clean NiSi(010) slab (Miller indices referred to the Pnma cell with b shortest), surface Ni atom (bonded to 4 Si, and to Cl and W of the adsorbate; 0.3 Å above the adsorbate-free surface's top heavy atom) beside reacted WCl5 (split into Cl4W (on Ni and Si) and Cl (on Si)), θ = 0.89 nm⁻² by r²SCAN on r²SCAN+rVV10 geometries (remark: the thin slab distorts; the surface is metastable, as it has a lower form; other products may be lower) => Bader charge on Ni in the ground state -0.37 e, Bader charge of Ni with the core hole (hole charge included) 0.00 e
single interstitial Ni atom in a-WO$_3$, q = +2 e, averaged over the simulation cells by DFT-r2SCAN (remark: a learned potential made the glass) => Ni Bader charge, transition-state configuration of migration 1.39 e, transition-state total magnetic moment for migration 2 μB, Ni nearest-neighbor distance at the top of the migration barrier 1.86 Å, host strain energy at the saddle point of the hop 2.25 eV
MoC [P$\bar{6}$m2], nickel hopping between interstitial positions by DFT-r2SCAN => Bader charge on Ni in the most stable configuration -0.18 e, μ(Ni) in the lowest-energy state 0 μB, defect relaxation volume in the ground state 13.1 Å3, shortest Ni–C interatomic distance in the most stable configuration 1.83 Å, shortest Ni–Mo interatomic distance in the most stable configuration 2.32 Å